DFT results

Compound	System	Method	Remark	Passivation reaction energy (negative if exothermic) exchanging atoms with rhombohedral Sb and Si (Fermi level at mid-gap of Si0.75Ge0.25) [eV]
SiO2 on Si0.75Ge0.25(001) pseudomorphic to Si	Si dangling bond (backed by two Si and one Ge, a centre of the Pb family) with Sb in place of the Si near the interface, 0.9 Å into the Si0.75Ge0.25 from interface 1	HISS	one site in one model; not checked against measurements	-1.00